DFT results

Task: estimate the DFT-r2SCAN result for GaAlSe3 [R3c, No. 161].
Answer: Θ_D (elastic) 305.1 K